Calculated properties

| Compound | Space group | Functional | Resistivity times mean free path [10⁻¹⁶ Ω m²] | Resistivity times mean free path, along the best axis [10⁻¹⁶ Ω m²] | Resistivity times mean free path, along the worst axis [10⁻¹⁶ Ω m²] | Spin polarisation of the current, negative for the minority spin [%] |
|---|---|---|---|---|---|---|
| orthorhombic Ti3IrN | Cmcm | r²SCAN | 23.0 | 17.3 | 41.3 | 0.00 |
| orthorhombic LaPdGe2 | Cmcm | r²SCAN | 18.6 | 14.4 | 37.9 | 0.00 |
| monoclinic CrHfTe4 | P2/m | r2SCAN+rVV10 | 29.4 | 22.2 | 46.6 | 5 |
| tetragonal Mn3Ge5 | P-4n2 | r²SCAN | 25.7 | 19.8 | 30.3 | -3 |
| tetragonal Hf2Nb2Rh | I4/mmm | r²SCAN | 9.2 | 7.1 | 22.7 | 0.00 |